When Y2PdGa (P4/mmm) is calculated with WC, the density of states within about 0.2 eV of the Fermi energy is 0.574 states/eV per atom and the avg. Fermi velocity vF is 4.081 10⁵ m/s. We ran GW (G₀W₀@r2SCAN) on ordered Mg0.5Zn0.5GaAlO4 (Imm2) and found that its calculated largest energy gap near the Fermi level is 6.048 eV and its calculated energy gap between occupied and unoccupied states is 6.048 eV.